DFT results

## gas-phase dissociative electron attachment e⁻ + VO(OMe)2 → VO(OMe)⁻ + OCH3
CCSD(T)//ωB97X-D3(BJ) results
remark: not checked against measurements; some of this molecule's thresholds have a large triples correction
thermochemical onset at 0 K: 3.33 eV

## gas-phase dissociative ionization e⁻ + InMe2(PH3) → InMe(PH3)⁺ + CH3 + 2 e⁻
CCSD(T)//ωB97X-D3(BJ) results
remark: not checked against measurements
thermochemical onset at 0 K: 8.04 eV

## gas-phase dissociative electron attachment e⁻ + SiMe2(nBu) → SiMe2⁻ + nBu
r2SCAN-D4//ωB97X-D3(BJ) results
remark: not checked against measurements
thermochemical onset at 0 K: 1.97 eV

## the gas-phase dissociative ionization e⁻ + RuCpMe → RuCp + CH3⁺ + 2 e⁻
B2GP-PLYP-D3(BJ)//ωB97X-D3(BJ) results
remark: not checked against measurements
thermochemical onset at 0 K: 12.74 eV

## the gas-phase ion-pair formation e⁻ + Ir(Me-amd)(CO) → Ir(Me-amd)⁻ (rearranged) + CO⁺ + e⁻, Me-amd: N,N'-dimethylacetamidinato
ωB97M-V//ωB97X-D3(BJ) results
remark: not checked against measurements; includes a large, rough spin-orbit shift
thermochemical onset at 0 K: 16.38 eV

## gas-phase dissociative electron attachment e⁻ + ZrCp(NH2) → Zr(NH2) + Cp⁻
CCSD(T)//ωB97X-D3(BJ) results
remark: not checked against measurements; a ground state's spin is unsure
thermochemical onset at 0 K: 2.69 eV

## dissociative electron capture by gaseous BHI to give BI⁻ and atomic hydrogen
r2SCAN-D4//ωB97X-D3(BJ) results
remark: not checked against measurements
thermochemical onset at 0 K: 2.38 eV

## dissociative electron ionisation of an isolated GaHI molecule into GaH⁺, atomic iodine and 2 outgoing electrons
r2SCAN-D4//ωB97X-D3(BJ) results
remark: not checked against measurements
thermochemical onset at 0 K: 10.33 eV